Calculated properties

amorphous Ga-Zn-O with Ga:Zn = 1:2, Zn atom (bonded to 4 O at 1.92 to 2.00 Å), quenched sample no. 2, free of defects by LAK on r²SCAN geometries (remark: such values missed their lab check; a learned potential made the glass) -> ⁶⁷Zn quadrupolar coupling constant C_Q 17.1 MHz
sulfur at a Σ = 17 (410)[001] symmetrical tilt boundary in an fcc copper bicrystal, solute coverage of one atom per 0.79 nm² by r²SCAN (remark: not checked against measurements) -> free-surface segregation energy, ΔE_seg^FS, relative to substitutional solute in bulk Cu, for the lowest-energy site on either fracture surface (negative = segregation favored) -2.81 eV
polar Pca2₁ orthorhombic HfO₂, (001)-oriented layer strained biaxially by 0%, whole-crystal polarization flip where former spacer layers turn polar and former polar layers turn into spacers by r²SCAN+rVV10 (remark: not checked against measurements) -> switching barrier Eb 88.6 meV per formula unit, half the switched polarization along c 54.0 μC/cm²
reaction Mo(N(CH3)2)3* → Mo(N(CH3)2)2* + N(CH3)2* on Mo(111) by harmonic transition-state theory on optB88-vdW//rev-vdW-DF2 (remark: the same calculation in rev-vdW-DF2 missed its lab check on barriers) -> log10 kf(200 °C) in s⁻¹ 12.2, log10 kf(300 °C) in s⁻¹ 12.4, log10 kf(400 °C) in s⁻¹ 12.4, log10(k_rev/s⁻¹) at 300 °C, per site at unit coverages 7.1
reaction Ti(CH3)* → Ti* + CH3* on Si-terminated TiSi(210) (axes b < c < a) by harmonic transition-state theory on rev-vdW-DF2 (remark: this method missed its lab check on barriers) -> log10 kf(200 °C) in s⁻¹ 1.9, log10 kf(300 °C) in s⁻¹ 3.9, log10 kf(400 °C) in s⁻¹ 5.3, log10(k_rev/s⁻¹) at 300 °C, per site at unit coverages 10.7
HfSiO4 (I41/amd), Ge on Hf's site by HSE (remark: the host's gap may be too narrow) -> (0/-2) defect level above the top of the valence band 3.95 eV, (0/-2) defect level below the bottom of the conduction band 3.26 eV
reduced-density amorphous InGaZnO₄ (ρ = 5.24 g cm⁻³), O atom (bonded to 2 In and 1 Ga; 2.68 Å from the defect) at an O vacancy (charge 0; the missing O was bonded to 2 In and 1 Ga; nearest metals In at 2.4 Å, In at 2.5 Å, Ga at 3.1 Å, Ga at 3.4 Å and In at 3.5 Å) by r²SCAN (remark: not checked against measurements; a learned potential made the glass; with the core hole its sign may differ) -> initial-state O 1s core-level binding energy shift relative to the O average in the defect-free film 0.25 eV, O 1s binding energy shift without final-state effects, relative to the same atom in the absence of the defect 0.47 eV
gaseous HfEt(NMe2), name: (dimethylamido)(ethyl)hafnium by binary-encounter-Bethe (BEB) theory on Hartree-Fock orbitals with an ωB97M-V threshold (remark: not checked against measurements; Hartree-Fock's electronic state may differ from DFT's; the spin-orbit correction may lower a closed shell slightly too much) -> total electron impact ionisation cross-section at 50 eV 18.6 Å², total electron impact ionisation cross-section at 70 eV 19.2 Å², total electron impact ionisation cross-section at 100 eV 18.3 Å², total electron impact ionisation cross-section at 200 eV 14.2 Å², total electron impact ionisation cross-section at 500 eV 8.20 Å², total electron impact ionisation cross-section at 1000 eV 4.94 Å²
gaseous AlI, name: aluminium monoiodide by ωB97X-D3(BJ) -> R_Al–I 2.508 Å
amorphous In-Ga-Zn-O (In:Ga:Zn = 1:1:4), Zn atom (bonded to 4 O; 3.36 Å from the defect) at an O vacancy (charge 0; the missing O was bonded to 1 Ga and 3 Zn; nearest metals Zn at 1.5 Å, Ga at 1.6 Å, Zn at 2.2 Å, Zn at 2.6 Å and Zn at 2.8 Å) by r²SCAN (remark: such values missed their lab check; a learned potential made the glass; includes a lasting rearrangement of the glass) -> ⁶⁷Zn quadrupolar coupling constant C_Q -18.2 MHz, electric field gradient asymmetry parameter 0.30
nonpolar Pbcn phase of HfO₂ with 12.5% of the cations replaced by Al, 6.25% by Ge and 3.12% of the O atoms removed for charge neutrality, zero stress, one Hf₂₆Al₄Ge₂O₆₂ special quasirandom structure (SQS) by GGA-PBEsol (remark: not checked against measurements) -> calculated Eg (counting any defect levels) 3.35 eV
tantalum (Im3̄m), step running along the [11̄0] direction on the (110) facet, unreconstructed, monatomic step, from vicinal (3 3 2̄), terrace width 4.9 Å by GGA-PBEsol (remark: such dipoles came out smaller than the few measured ones) -> step dipole moment per repeat unit (positive when it reduces the work function) 0.547 D
Al₇GaN₈ (Cm), Tiᵢ, ordered alloy, elemental reference states for all atomic chemical potentials by HSE (remark: a lower state may be missing; a hybrid suits this metal reservoir poorly; not checked against measurements) -> formation energy at the VBM for charge state 0 7.56 eV, formation energy at the VBM for charge state -2 17.16 eV
wurtzite GaN with Sc on 8.33% of the cation sites, (0001) film at -1% biaxial strain, one quasi-random Ga44Sc4N48 cell, uniform polarization reversal through the layered hexagonal structure by LDA (remark: the same calculation in r2SCAN+rVV10 missed its lab check; real films switch at far lower fields) -> forward-switching intrinsic Ec, from the steepest gradient of the energy–polarization path 44.7 MV/cm, intrinsic coercive field from max. dE/dP along the path, backward switching 44.9 MV/cm
GaN(10-10), with one NH2 on each top Ga and one H on each top N, band of the symmetric N-H stretch of weakly hydrogen-bonded NH2 bonded to Ga (6 modes per cell), 1.0 nm² cell by GGA-PBEsol (remark: not checked against measurements; rough, from few k-points) -> absolute IR intensity A per cell (E ∥ surface, both directions summed) 1100 km/mol
zinc blende Al0.67Sc0.33N with Ge on 12.5% of the cation sites and compensating vacancies on 4.17% of the cation sites, stress-free, one quasi-random Al24Sc16Ge6N48 cell by GGA-PBEsol (remark: not checked against measurements) -> total energy relative to the wurtzite structure 96.2 meV per formula unit